{"compound": "YFe2BSi", "space_group": "I4mm, no. 107", "system": "(100) surface plane, film thickness 3.7 Å", "method": "PET-OMat-S (machine-learned potential)", "surface energy σ [J m-2]": 1.90}
{"compound": "HgPb2Br4", "space_group": "C2/m", "method": "PET-MAD-S 1.6 (machine-learned potential)", "remark": "without LO-TO splitting", "ω_max(Γ) [cm⁻¹]": 129}
{"compound": "Pd2AuZn3", "space_group": "P4/mmm", "system": "neutral Pd-on-Au antisite, 24-atom cell, from the pure elements", "method": "PET-OMAD-S (machine-learned potential)", "E_f [eV]": -0.75}
{"compound": "TaRu5Si4", "space_group": "P4/mmm", "method": "SG4", "remark": "doubtful", "near-Fermi-level density of states (DOS, window half-width ≈ 0.2 eV) [states/eV per atom]": 0.335}
{"compound": "LaY2Sc2", "space_group": "P4/mbm, no. 127", "system": "(101) surface plane, film thickness 11.5 Å", "method": "DFT-HSE06", "vacuum work function [eV]": 2.97}
{"compound": "HfSn3O8", "space_group": "Cm", "system": "neutral O interstitial, 36-atom cell", "method": "DFT-HSE06", "largest displacement of a host atom [Å]": 0.516}
{"compound": "Ag14GaGe", "space_group": "Amm2, no. 38", "system": "neutral O at an interstitial site, 32-atom supercell", "method": "TM", "near-Fermi-level density of states (DOS, window half-width ≈ 0.4 eV) [states/eV per atom]": 0.280}
{"compound": "V4Rh", "space_group": "C2/m, no. 12", "system": "(010) surface plane, film thickness 8.3 Å", "method": "DFT-HSE06", "computed bandgap [eV]": 0.00}
{"compound": "TiAlV2C4", "space_group": "C2/m, no. 12", "system": "(010) surface plane, film thickness 7.4 Å", "method": "DFT-HSE06", "vacuum work function [eV]": 4.67}
{"compound": "Ga4PBi3", "space_group": "P-43m, no. 215", "method": "PET-OMat-S (machine-learned potential)", "volume [Å3/atom]": 30.1}
{"compound": "Cu2ZnGaTe4", "space_group": "I-42m, no. 121", "system": "Zn-site Fe, substituted fraction x = 1/4", "method": "DFT-r2SCAN", "substitutional energy [eV]": 1.05}
{"compound": "PtZnIn", "space_group": "F-43m, no. 216", "system": "(110) surface plane, film thickness 10.9 Å", "method": "DFT-HSE06", "remark": "doubtful: the k-mesh, or the interpolation on it, may be too coarse", "near-Fermi-level density of states (DOS, window half-width ≈ 0.2 eV) [states/eV per atom]": 0.373}
{"compound": "MgLa2HfO6", "space_group": "R-3, no. 148", "system": "(11-20) surface plane, film thickness 11.4 Å", "method": "MS2", "CBM depth below vacuum [eV]": 1.81}
{"compound": "ordered Hf0.75Ti0.25Se1.5Te0.5", "space_group": "P2/m, no. 10", "system": "neutral Ti on the Te site, 24-atom supercell, referenced to the pure elements", "method": "PET-OMat-S (machine-learned potential)", "remark": "doubtful: it includes the strain energy of another functional's geometry", "E_f [eV]": 2.31}
{"compound": "Ta3AsP2", "space_group": "P-6m2, no. 187", "system": "(11-20) surface plane, film thickness 8.3 Å", "method": "HISS", "computed bandgap [eV]": 0.00}
{"compound": "MgLa2RhO6", "space_group": "P2_1/c, no. 14", "system": "(010) surface plane, film thickness 8.4 Å", "method": "DFT-r2SCAN", "valence band maximum below the vacuum level [eV]": 5.15}
{"compound": "La13Zn2", "space_group": "P-1", "system": "Ga substituting for Zn, 1 in 4", "method": "r²SCAN+SOC", "near-Fermi-level density of states (DOS, window half-width ≈ 0.4 eV) [states/eV per atom]": 1.322}
{"compound": "PtAg", "system": "thin film exposing the (110) face, thickness ≈ 8 Å, indexed as {100} in the underlying cubic cell, Cd substituted for the outermost Ag", "method": "DFT-r2SCAN", "remark": "doubtful", "near-Fermi-level density of states (DOS, window half-width ≈ 0.2 eV) [states/eV per atom]": 0.584}
{"compound": "ThSiSe", "space_group": "I4/mmm", "system": "Sb substituting for Si, 1 in 10", "method": "DFT-PBEsol", "near-Fermi-level density of states (DOS, window half-width ≈ 0.4 eV) [states/eV per atom]": 0.246}
{"compound": "1T-vanadium(IV) selenide", "space_group": "P-3m1, no. 164", "system": "vanadium-site Cd, substituted fraction x = 1/9", "method": "DFT (LDA)", "remark": "doubtful", "total magnetization of the cell [μB]": 0.000}
{"compound": "NbWC2", "space_group": "Imm2, no. 44", "method": "PET-OMat-S (machine-learned potential)", "volume [Å3/atom]": 11.1}
{"compound": "Ag9Zn2Ga", "space_group": "P4/mmm, no. 123", "system": "Zn-site Cd, substituted fraction x = 1/4", "method": "r²SCAN-L", "near-Fermi-level density of states (DOS, window half-width ≈ 0.4 eV) [states/eV per atom]": 0.293}
{"compound": "Ag2CuAl2", "space_group": "R-3m, no. 166", "method": "DFT-r2SCAN", "near-Fermi-level density of states (DOS, window half-width ≈ 0.4 eV) [states/eV per atom]": 0.283}
{"compound": "yttrium hexaboride", "space_group": "Pm-3m, no. 221", "system": "Y-site Ti, substituted fraction x = 1/8", "method": "DFT-HSE06", "substitutional energy [eV]": 3.03}